Calculated properties

Hg2TeI2 (P2_1) by DFT-HSE06 -> calculated band gap 2.3 eV